G0W0@HSE06 with spin-orbit coupling predicts that hexagonal Cd3SSb2 (P-6m2, #187) (start: HSE06) has a G₀W₀ margin of the topological class of 0.49 eV.
r2SCAN meta-GGA predicts that rhombohedral Al2Cu2O5 (R-3m, #166) has a V/N of 10.1 Å^3/atom.
r2SCAN meta-GGA predicts that a (100)-oriented tetragonal Ba2Fe3O8 surface (I-42m, #121) has an E_surf of 0.73 J/m^2.
r2SCAN meta-GGA predicts that orthorhombic CCr6Ga2GeN2 (Cmcm, #63) has a V/N of 11.7 Å^3/atom.
r2SCAN meta-GGA gives monoclinic CdRu3W3 (Cm, #8) (remark: the magnetic order is undecided) a net magnetization of 0.00 μ_B/atom.
HSE06 hybrid DFT gives Ge3ReO8 (Pmn21) a site magnetic moment (max.) of 1.30 Bohr magnetons and a saturation magnetic polarisation Js of 0.00 T.
r2SCAN meta-GGA gives tetragonal MnRbTe2 (I-4m2, #119) a compression modulus of 23 GPa.
r2SCAN meta-GGA gives tetragonal CoFeRu2Sb2Sc2 (P-4m2, #115) a theoretical energy gap of 0.00 eV.
r2SCAN+rVV10 gives a (0001)-oriented gray As surface an E_surf of 0.25 J/m^2.
PBEsol+DMFT at 600 K with a fixed double counting gives LiMn4C3 (P4/mmm) (double counting: fixed, bands: pbesol, kelvin: 600) a magnetic-ion PDOS normalized to the total DOS at the poorer DMFT gap edge (0 when the gap is absent or determined by a wide band) of 0.00 %.
r2SCAN meta-GGA gives rhombohedral Al2GeMgO6 (R-3, #148) a formation enthalpy of -2.75 eV atom⁻¹.
HSE06 hybrid DFT gives tetragonal CeO4Th (I41/amd, #141) a theoretical smallest direct band-gap energy Eg,dir of 3.52 eV.
r2SCAN meta-GGA gives tetragonal FeGeMn2 (P4/mmm, #123) a volumetric mass density of 7.53 g/cc, an energy above the convex hull of competing phases of 28 meV/atom, a cohesive energy Ec of 3.86 eV atom⁻¹ and a total density of states (TDOS) at EF of 0.59 per eV per atom.
r2SCAN meta-GGA gives trigonal GaMgN5Sc2Ti (P3m1, #156) a G-modulus of 68 GPa and a Young modulus of 181 GPa.
r2SCAN+rVV10 gives trigonal NiTe5Ti2 (P-3m1, #164) a net magnetization of 0.01 μ_B/atom.
r2SCAN+rVV10 predicts that monoclinic CuF7OSn (P21/c, #14) has a formation enthalpy of -2.00 eV atom⁻¹.